A Br substitutional on Cl (site 1 of 3) in Na3Ag2Cl5 (C2/m) (1 in 15) was studied in PBE, where its length of lattice vector a equals 7.019 angstrom, its b-axis length equals 4.052 angstrom, its c-axis length equals 16.30 angstrom, its ⟨d⟩ from the doped site to its 6 NNs equals 2.939 angstrom and its volumetric strain based on volume per atom equals 1.164 %. Within PBEsol, the (100) surface of CoFe (Cmmm) (4.2 Å film) is found to have a mean NN distance of 2.372 angstrom, a film thickness (nucleus to nucleus) of 2.698 angstrom and a min. internuclear distance of 2.360 angstrom. Within PBEsol, TaMoN2(1 0 0) (Imm2) (4.3 Å film) is found to have an electron work function of 4.00 eV. A neutral vacancy on the Ta sublattice in ZrTaC2 (R-3m) (28-atom cell, from the pure elements) was studied in MACE-MPA-0 (machine-learned potential), where its formation energy E_f equals 6.16 eV. Within PBE, a Zr substitutional on Ti in α-titanium sesquioxide (6.25% Zr) is found to have a N(E) within ~0.4 eV of E_F of 0.512 states/eV per atom. IrCuAl4 (I422) was studied in PBE, where its volume equals 15.4 Å³/atom. Si3C (R3m) was studied in PET-OMAD-S (machine-learned potential), where its E_f equals 0.24 eV per atom. Within PBEsol, Mg3ZnO4(1 1 0) (P4/mmm) (6.3 Å film) is found to have a surface energy γ of 0.94 J/m2.